Simulation summary

compound	space group	system	method	remark	density of states N(E) averaged over approximately E_F ± 0.4 eV [states/eV per atom]
AgCu2I2Br2	Cmm2	1 + 1 superlattice	DFT (LDA)	doubtful: the average over energy may be far from the value at the Fermi level itself, and can even change the other way	0.790
Mg2CrMoN4	P-6m2	1 + 1 superlattice	DFT-PBEsol	-	0.091